Crystal; Space group; Case; lab value; Functional; Remark; Result
RuRh3; Pm-3m, No. 221; -; -; revTPSS; -; DOS near EF (about ±0.4 eV) 1.240 states/eV per atom
Ca2GeAs2; Cmc21, No. 36; -; -; r²SCAN; -; calculated energy gap 0.33 eV
PtSe2 (platinum(IV) selenide); R-3m, No. 166; two-dimensional crystal, 1-layer; -; HSE06+D3; -; "mean nearest-neighbour distance 2.494 Å; separation of the outermost nuclei along the surface normal 2.620 Å; lattice parameter a 3.676 Å"
Co4Ni; I4/m, No. 87; (110) face, d_slab = 3.9 Å; -; PET-OMat-S (machine-learned potential); -; specific surface energy 2.68 J/m^2
WMo3S4Se4; P-6m2, No. 187; neutral Se-on-S antisite defect (Se_S) (site 2 of 2), calculated in a cell of 36 atoms; -; LDA; -; "calculated widest DOS gap near the Fermi level EF 0.711 eV; calculated highest occupied to lowest unoccupied eigenvalue gap 0.711 eV"
magnesium metasilicate post-perovskite; Cmcm, No. 63; Ca at the Mg position (Ca_Mg), substitution level 1/12; undoped MgSiO3 (enstatite, Pbca): band gap 8.8 eV (300 K, normal-incidence specular reflectance); HISS; -; "calculated widest DOS gap near the Fermi level EF 8.295 eV; calculated highest occupied to lowest unoccupied eigenvalue gap 8.295 eV"
GaAl3N2P2; Cm, No. 8; (010) face, d_slab = 6.9 Å; -; LDA; doubtful: it includes the strain energy of another functional's geometry; specific surface energy 0.65 J/m^2
Ca2MnI6; P-31m, No. 162; two-dimensional crystal, 2-layer; -; SOGGA; -; magnetization M 0.56 Bohr magnetons per atom
In6Ga2As4Sb3P; Fmm2; -; -; r²SCAN; -; atomic volume 29.0 Å^3/atom
Sc2Pt2Ga; -; slab model of the (100) surface, film thickness ~8 Å, plane indexed on the ordered lattice; -; PBEsol; -; calculated energy gap 0.00 eV
Sr4Pt3P; Pmm2, No. 25; Hf at the Sr position (Hf_Sr) (next to 4 P and 3 Pt), substitution level 1/16; -; HSE06; doubtful: it includes the strain energy of another functional's geometry; substitutional energy 0.96 eV
Cu2SnS3 (dicopper tin trisulfide); -; slab model of the (010) surface, ≈11-Å-thick layer with the outermost S substituted by O, indices in the ordered crystal's lattice basis; -; HSE06; -; calculated energy gap 0.38 eV
α-beryllium dibromide; -; Se at the Br position (Se_Br), dopant: Se, 25%; -; r2SCAN+D3(BJ); -; "net spin magnetisation per cell 1 Bohr magnetons; maximum site-projected spin moment 0.502 Bohr magnetons"
SrGeBr4; C2, No. 5; Ga at the Ge position (Ga_Ge), substitution level 1/6; -; PBEsol; -; "net spin magnetisation per cell 1 Bohr magnetons; maximum site-projected spin moment 0.541 Bohr magnetons"
CsCaSbBr6; P312, No. 149; (11-20) face, d_slab = 14.7 Å; -; HISS; -; calculated energy gap 4.09 eV
LaRh2CoB; P2/m, No. 10; -; -; PBEsol+DMFT; -; "largest long-lived d-shell local moment in the paramagnetic state 0.782 Bohr magnetons; largest equal-time local magnetic moment of any d shell 1.514 Bohr magnetons"
Mo2CoNi2Si4; P-3m1; (10-10) surface, 13.0 Å film; -; LDA; -; work function φ 4.95 eV
CaZrP2; R3m, No. 160; (11-20) face, d_slab = 5.7 Å; -; PET-OMAD-S (machine-learned potential); -; specific surface energy 1.28 J/m^2
Sc4ZrAg5; P4/mmm, No. 123; -; -; r²SCAN; -; DOS near EF (about ±0.2 eV) 0.890 states/eV per atom
Pt4LiCu11; Amm2, No. 38; closely spaced dopants; -; r²SCAN; -; closest separation of the Li atom pair 2.639 Å
Heusler HfCu2Al; Fm-3m; Zn substituting for Cu, 1 in 16; -; HSE06; -; DOS near EF (about ±0.4 eV) 0.267 states/eV per atom
ZrCu5Al7; C2, No. 5; neutral Cu vacancy (V_Cu) (next to 7 Al and 3 Cu), calculated in a cell of 26 atoms; -; r²SCAN; -; "average outward breathing displacement of the defect's nearest neighbours -0.040 Å; maximum host-atom displacement 0.118 Å"
wolframite-type iron(II) tungstate; -; (001) face, d_slab = 7.4 Å; -; BEEF-vdW; -; maximum site-projected spin moment 3.597 Bohr magnetons
Y5CuGa4; P4/mmm, No. 123; (110) face, d_slab = 9.8 Å; -; PBEsol; -; work function φ 3.44 eV